Simulation summary

Formula, Case, Method, Cl height change z(68.78 fs) − z(0) [Å]
"AlN(0001), with NH2 on three in four of the top Al atoms and NH3 on the rest, then modified (NH2 replaced by Cl: 1.0 per nm²)", "recoil ejection of Cl from the surface, 1.00 nm² slab at 0 K, Cl launched at 6.736 eV along the outward normal from 0.22 Å below the top atom, 1 bond to substrate Al, single run", r2SCAN molecular dynamics, 3.52